Formula	Case	Method	Remark	C-H distance in the transition state (breaking bond) [Å]	Magnitude of the transition state's imaginary frequency (rigid slab) [cm-1]	Net Bader charge on the adsorbate in the transition state [e]	Zero-point correction to the forward barrier [eV]
the reaction HCOOH* → COOH* + H* on Ir(211)	-	rev-vdW-DF2	the saddle is mainly another motion than the bond's breaking	1.16	231	-0.27	-0.07
elementary step CHCHCHCHCHO* + * → CHCHCCHCHO* + H* on Cu(111)	-	rev-vdW-DF2	-	1.70	974	-1.03	-0.16
the reaction tmm* → CH2C(CH)CH2* + H* on Al-terminated θ-CuAl2(001)	tmm: trimethylenemethane	rev-vdW-DF2	the surface itself rearranges	1.82	802	-2.29	-0.21
CH2OH(ads) → CHOH(ads) + H(ads) on Si-terminated NiSi2(111)	-	rev-vdW-DF2	-	1.91	720	-0.91	-0.17
reaction Rh(CH3CH(CH2)CH3)(CO)2* → Rh(CH3C(CH2)CH3)(CO)2* + H* on Al/Rh-terminated RhAl(110)	-	rev-vdW-DF2	the barrier may be too low, as DFT didn't follow the whole path	1.57	619	-0.86	-0.13
CH2CH_ads → C2H2_ads + H_ads on silicon-terminated tetragonal WSi2(112)	-	rev-vdW-DF2	-	1.17	396	-1.59	-0.07
reaction Ni(EtCp)2* → Ni(cyclo[C(CHCH3)CHCHCHCH])(EtCp)* + H* on Al/Ni-terminated NiAl(110)	-	rev-vdW-DF2	-	1.79	169	-0.26	-0.18
reaction Me-amd* → CH3NC(CH3)NCH2* + H* on Al/Ir-terminated IrAl(110)	Me-amd: N,N'-dimethylacetamidinate	rev-vdW-DF2	-	1.40	720	-0.80	-0.15